formula & space group & case & functional & result & experiment \\
\hline
TiNbC2 & P4/nmm & 2 + 2 superlattice & DFT (PBEsol) & density 6.511 g/cm³; mean distance to the nearest neighbour 2.141 Å; lattice constant a 3.101 Å; lattice constant c 8.742 Å; mean distance from Ti to its 6 nearest neighbours 2.180 Å; mean distance from Nb to its 6 nearest neighbours 2.201 Å & - \\
RuOsAl2 & P4/mmm & - & DFT (PBEsol) & density 10.76 g/cm³; mean distance to the nearest neighbour 2.586 Å; mean distance from Os to its 8 nearest neighbours 2.586 Å; mean distance from Ru to its 8 nearest neighbours 2.586 Å & - \\
rock-salt InN & Fm-3m & - & DFT (PBEsol) & density 8.523 g/cm³; mean distance to the nearest neighbour 2.324 Å; lattice constant a 4.648 Å; mean distance from the N site to its 6 nearest neighbours 2.324 Å & InN (wurtzite, P63mc): density = 6.88 g/cm³ (300 K) \\
c-boron nitride & - & -2% equibiaxial strain in (110) & DFT (PBEsol) & density 3.637 g/cm³; mean distance to the nearest neighbour 1.533 Å; shortest distance from B to its first shell of neighbours 1.533 Å; longest distance from B to its first shell of neighbours 1.555 Å; strain normal to the (110) plane 0.500 % & unstrained BN (cubic, F-43m): density = 3.48 g/cm³ (theoretical full density) \\